Simulation summary

Crystal  Case  Theory  Remark  Oxygen-17 quadrupolar coupling C_Q [MHz]
amorphous Ga-Zn oxide (Ga:Zn = 2:1)  O atom (bonded to 2 Ga and 1 Zn; 3.08 Å from the defect) at interstitial H (charge -1; as a hydroxyl; nearest metals Zn at 2.3 Å, Ga at 2.4 Å, Ga at 2.5 Å, Zn at 2.6 Å and Ga at 3.3 Å)  LAK on r²SCAN geometries  such values missed their lab check; a learned potential made the glass; it may ionize in a larger cell; metals trap two of the electrons  5.73